Within LAK on r²SCAN geometries, a Zn atom (bonded to 5 O; to 4 O without the defect; 3.74 Å from the defect) at an O vacancy (charge +2; the missing O was bonded to 3 In and 1 Zn; nearest metals In at 2.2 Å, In at 2.4 Å, Zn at 2.5 Å, In at 2.5 Å and Zn at 3.1 Å) in amorphous InGaZnO4 (remark: such values missed their lab check; a learned potential made the glass) is found to have a quadrupole coupling C_Q of ⁶⁷Zn of 15.1 MHz.